Simulation summary

Crystal  Symmetry  Case  Functional  Remark  Result
Mo2GaC  P-6m2  -  r²SCAN  -  volume 13.0 Å³/atom
Hf2Ta2CN3  P4mm  -  r²SCAN  -  volume 11.3 Å³/atom
Cs2KIrBr6  Fm-3m  -  rev-vdW-DF2  -  direction-averaged hole mass m_h (harmonic mean) 2.625 mₑ; Voigt–Reuss–Hill shear modulus 10.16 GPa; E_Hill 25.92 GPa; C11 45.27 GPa; C12 6.25 GPa; C44 6.35 GPa
Ca2O2Cl3  C2/m  under uniaxial strain of -3% in the [100] direction  GGA-PBEsol  -  density of electronic states g(E) within roughly 0.2 eV on either side of the Fermi level 0.624 states/eV per atom; E_strain 1.318 meV atom⁻¹; longitudinal stress in uniaxial tension (+) or compression (−) -0.624 GPa
NbWSi  Fmmm  in the unit cell of HfWSi  r2SCAN+SOC  -  density of electronic states g(E) within roughly 0.2 eV on either side of the Fermi level 0.767 states/eV per atom
CdZn3SeTe3  R3m  -  GGA-PBEsol  -  bulk modulus B 51 GPa
HgZn2SeTe2  Imm2  under uniaxial strain of +0.5% in the [010] direction  GGA-PBEsol  -  E_strain 0.126 meV atom⁻¹; longitudinal stress in uniaxial tension (+) or compression (−) 0.287 GPa
Ta3Co5  Cmmm  -  GGA-PBEsol  -  density of electronic states g(E) within roughly 0.4 eV on either side of the Fermi level 0.917 states/eV per atom; Voigt–Reuss–Hill shear modulus 70.88 GPa; E_Hill 194.5 GPa; Γ-point frequency of the computational cell's topmost phonon branch 241.8 cm-1; Poisson's ratio (Voigt–Reuss–Hill average) 0.372; longitudinal wave velocity of the polycrystalline aggregate 5.048 km/s
CdHg3Zn2Se6  P3m1  -  GGA-PBEsol  -  frequency of the lowest Γ-point optical mode (negative values denote imaginary frequencies) 17.86 cm-1; average κ_L at 300 K 1.067 W m-1 K-1; in-plane (⊥ c) lattice thermal conductivity at 300 K 1.270 W m-1 K-1; directionally averaged lattice thermal conductivity at 300 K without isotope scattering 1.077 W m-1 K-1
Zn3BiI3  Pm  -  r²SCAN  -  electron effective mass m* 0.11 mₑ
Zn2SSe  P3m1  -0.5% biaxial strain in the (0001) plane  HSE  -  calculated VBM–CBM gap 2.69 eV
LaPtAuIn  R3m  -  r2SCAN-L  -  volume 23.5 Å³/atom
Sc6SiGeC2  Fm-3m  -1.6% biaxial strain in the (001) plane  SevenNet-0 (machine-learned potential)  -  E_strain 6.007 meV atom⁻¹; average in-plane normal stress (+ tensile, − compressive) -3.689 GPa
In3Al4P4As3  R3m  P = 3 GPa  HSE  -  frequency of the lowest Γ-point optical mode (negative values denote imaginary frequencies) 34.07 cm-1
ordered In0.5Ga0.5P0.25As0.75  P3m1  under uniaxial strain of +1.2% in the [0001] direction  CAM-B3LYP  -  volume 25.1 Å³/atom
La2PtS  R-3m  -  GGA-PBEsol  -  density of electronic states g(E) within roughly 0.2 eV on either side of the Fermi level 0.738 states/eV per atom; Fermi-surface average of v_F 2.684 10⁵ m/s; Voigt–Reuss–Hill shear modulus 26.92 GPa; E_Hill 72.15 GPa; C11 112.0 GPa; C12 47.39 GPa
Rb3TeF  Pm-3m  -  AM05  -  calculated VBM–CBM gap 2.12 eV
Pt3Cu5  R-3m  -  GGA-PBEsol  -  bulk modulus B 213 GPa
Ga3N2As  P3m1  -  mBEEF  -  density of electronic states g(E) within roughly 0.4 eV on either side of the Fermi level 0.080 states/eV per atom
Heusler YPd2Sn  -  P = 7.5 GPa  PBEsol+SOC  -  density of electronic states g(E) within roughly 0.2 eV on either side of the Fermi level 0.505 states/eV per atom; Fermi-surface average of v_F 4.986 10⁵ m/s
GaSb3As4  P-3m1  -  HSE  -  formation energy per atom 0.12 eV atom⁻¹
Mg3BN3  P4/mmm  P = 8 GPa  PET-MAD-S 1.6 (machine-learned potential)  without LO-TO splitting  highest optical phonon frequency at Γ 1813 cm-1
InCdF3  Pm-3m  -  TASK  -  electron effective mass m* 0.58 mₑ
Ca2RuIrGaSi  Pmm2  shear strain of +6.75% between the [010] and [100] directions  r²SCAN  -  frequency of the lowest Γ-point optical mode (negative values denote imaginary frequencies) 123.1 cm-1